Simulation summary

Formula	System	Theory	Remark	⁶⁷Zn Fermi contact parameter a [MHz]	Axial hyperfine parameter b(⁶⁷Zn) (where A∥ = a + 2b) [MHz]
B4 ZnO	As(Zn), charge +2, spin 1/2, about C3v symmetry, nucleus: Zn with 4 O at 1.96 to 1.99 Å, 5.63 Å from the atom with the most spin, mean of 3 alike	r²SCAN on HSE06 geometries	this charge is never the stable one; the isotropic part lacks core polarization	1.04	0.09